Computed values

Re at the Rh/TiN coincidence phase boundary with (111) planes facing each other and Ti-terminated TiN, one solute atom per 1.00 nm², matched at 16:13 surface cells, rotated by 13.9°, TiN strained by -0.4% and -0.4% / r2SCAN (remark: not checked against measurements; an idealized interface, with no sites tried inside the TiN) / min E_seg vs. substitutional solute in bulk Rh (E_seg < 0: segregation favored) 0.24 eV
reaction Ru(dmbd)(CO)3* → Ru(dmbd)(CO)2* + CO* on Al-terminated RuAl(100) precovered with 4.3 C2H5 per nm², 1.61 nm² cell, dmbd: 2,3-dimethylbutadiene / harmonic transition-state theory on r²SCAN+rVV10//rev-vdW-DF2 (remark: the same calculation in rev-vdW-DF2 missed its lab check on clean surfaces' barriers; the saddle has no imaginary mode on a rigid slab; may be too fast, as any rise to the separated fragments isn't counted) / lg(k_fwd/s⁻¹) at 200 °C -1.3 / lg(k_fwd/s⁻¹) at 300 °C 0.6 / lg(k_fwd/s⁻¹) at 400 °C 1.9 / log10 of the unblocked reaction probability per gas-surface encounter at 300 °C (no blocking by the layer) -12.2
Si₃N₄/GaN system (polar GaN orientations), Ga atom (bonded to 4 N at 1.85 to 1.99 Å; 2.5 Å from the defect's centre; 1.6 Å into the GaN from the interface at the N face (000-1) of GaN) at a Si dangling bond (backed by three N) (charge +1; 0.6 Å into the amorphous Si3N4 from the interface at the N face (000-1) of GaN) in a stack / PBEsol ΔSCF on HSE06 geometries (remark: atoms' shifts narrowly missed their lab check; one small model of the interface) / Ga 2p core-level shift (CLS) from the mean binding energy inside the GaN in the absence of the defect 0.85 eV / Ga 2p core-level shift in the initial-state approximation, relative to the average for atoms inside the GaN in the absence of the defect 0.94 eV / screening contribution to the Ga 2p core-level shift, referenced to the average inside the GaN without the defect -0.09 eV
orthorhombic Pca2_1 ZrO₂ with La and Sc on 3.12% and 3.12% of the cation sites and compensating V_O on 1.56% of the O sites, stress-free, one quasi-random Zr30LaScO63 cell, single domain, axis 1 the long one and 3 along the polarization as counted from fluorite / r2SCAN (remark: not checked against measurements) / stiffness coefficient C44 82 GPa / stiffness coefficient C55 76 GPa / stiffness coefficient C66 108 GPa
zinc blende boron nitride, nearest-neighbor Si_B–C_B pair, charge +1, spin 1/2, about Cs symmetry, nucleus: C with 3 N at 1.45 Å, part of the defect and with the most spin / DD-PBE0 on HSE06 geometries (remark: this charge is never the stable one) / ¹³C Fermi contact term a 181 MHz / axial component b of the carbon-13 hyperfine tensor (A∥ = a + 2b) 79.4 MHz / spin-up minus spin-down electron count in the atom's Voronoi cell 0.610 electrons
SiO₂ glass of ordinary density modelled by the bond-switching method, reaction Si-O + HBr → Si-Br + H-O of one molecule with one Si-O bond, lowest found in a search over such bonds / rev-vdW-DF2 on r²SCAN+rVV10 geometries (remark: barely checked against measurements; the glass is a bond-switching model; probably about 0.2 eV too low, to judge by coupled cluster on molecules; the attacked bond doesn't fully break) / transition-state energy relative to the gas-phase molecule and pristine glass 0.68 eV
bare Ag(111) surface, ordered monolayer of the phosphonic acid C6H7O3P (R-PO(OH)2 → RPO3H* + ½ H2, R = phenyl), 3.97 molecules per nm², 2 per cell / rev-vdW-DF2 (remark: not checked against measurements) / SAM formation energy per molecule vs the unfunctionalized surface and gas-phase precursor (negative if exothermic) -1.42 eV / area-normalised energy of reaction between the uncoated substrate and the vapour (negative when exothermic) -5.6 eV/nm² / surface work function prior to functionalisation 4.80 eV
gas-phase abstraction from SiCl(CH₃)₃ by CF₃ to form SiCl(CH₂)(CH₃)₂ and CHF₃ / ωB97X-D3(BJ) / reacting C-H bond length in reactant 1 1.10 Å / BO_Mayer(C–H) of the reacting bond in reactant 1 0.93 / net atomic charge on the first reactant's reaction-site C from Hirshfeld population analysis -0.24 e
amorphous Ga-Zn oxide (Ga:Zn = 1:1), Ga atom (bonded to 4 O; to 5 O without the defect; 3.05 Å from the defect) at an O vacancy holding one H (charge -1; as H on metal; the missing O was bonded to 1 Ga and 3 Zn; nearest metals Ga at 1.8 Å, Zn at 2.6 Å, Zn at 2.6 Å, Zn at 2.7 Å and Ga at 2.8 Å) / HSE06 on r²SCAN geometries (remark: such values missed their lab check; a learned potential made the glass; metals trap two of the electrons; includes a lasting rearrangement of the glass) / ⁷¹Ga NMR quadrupolar coupling parameter C_Q 22.8 MHz
a-GeO₂, one triplet O2 molecule, at one cell's bottleneck, in a ring of 8 Ge and 8 O atoms, centred 1.44 Å from the nearest atom of the undisturbed glass, closest contact O to O 2.57 Å / r²SCAN on r²SCAN+rVV10 geometries (remark: not checked against measurements; a learned potential made the glass; bonds of the glass change; the search can miss sites where the gas takes an electron or reacts; the barrier is only a lower bound for its path) / permeation barrier (highest point on the lowest-barrier path through the glass, relative to the free gas) 1.30 eV / overall diffusion barrier along the optimal minimum-energy path (MEP) through the glass, referenced to the lowest-energy site 1.42 eV
a-Zr₂Al₂O₇, reaction Zr-O + H2 → Zr-H + H-O of one molecule with one Zr-O bond, at one 2 Å bond picked for a low product, with the attacked Zr bonded to 6 O, and the leaving O to 3 Zr at angles of 103° and 126° to the bond, in the product / r²SCAN+rVV10 (remark: a learned potential made the glass; other bonds change too; the attacked bond doesn't fully break) / Bader charge on the attacked Zr atom 2.57 e / leaving O Bader charge -1.36 e / net Bader charge on the reacting molecule's attacking H -0.56 e / QTAIM charge of the transferred H atom 0.66 e
perovskite superlattice with BaTiO₃ and BaZrO₃ layered parallel to the (111) plane, 2 and 2 cation planes in turn, stress-free / PBEsol (remark: not checked against measurements) / energy with respect to 0.5 BaTiO₃ + 0.5 BaZrO₃ in their perovskite phases 34.3 meV per formula unit
reaction H₂O* → OH* + H* on Ir(111) precovered with 1.9 hfac per nm², 1.61 nm² cell, hfac: hexafluoroacetylacetonate / RPBE//rev-vdW-DF2 (remark: not checked against measurements; the layer rearranges into a higher form than its reference, and a lower one may exist) / reaction energy for separately adsorbed reactants and products 0.50 eV
bare Si(001)-2×1, band of the antisymmetric Si-C stretch of C bonded to B and three Si (one mode per cell) at the reacting site after the step BH3(g) → BH2* + H* (at the two atoms of one dimer (bare Si and bare C)), 2.4 nm² cell / rev-vdW-DF2 (remark: the product may have lower forms) / mean bond distance of the stretching bonds 2.026 Å
bilayer of GaSe-type In2SSe (Se-In-In-S from the bottom) on GaSe-type In2SSe (S-In-In-Se from the bottom) in AbbA AbbA stacking, sites lettered from the bottom, anions in capitals / rev-vdW-DF2 (remark: not checked against measurements; sensitive to the choice of valence shells) / energy difference ΔE from the AbbA BccB stacking order 82.33 meV per unit cell / distance from the top atomic plane of the lower layer to the bottom atomic plane of the upper layer 3.747 Å
surface-hydroxylated bixbyite-structured In₂O₃(111) bearing 3.4 bridge-bonded OH per nm², O atom (in CHO2; bonded to C, and to In of the surface; one of 2 alike) of the adsorbed product of the step OH* + HCOOH → O2CH* + H2O, coverage 0.56 per nm² / r²SCAN ΔSCF on r²SCAN+rVV10 geometries (remark: not checked against measurements; the product may have lower forms) / ΔBE(O 1s) vs. O bonded to C in HCOOH(g) -2.48 eV / initial-state component of the O 1s binding energy shift with respect to O bound to C in gaseous HCOOH -0.45 eV / O 1s core-level shift minus its initial-state part, relative to O bonded to C in gas-phase HCOOH -2.03 eV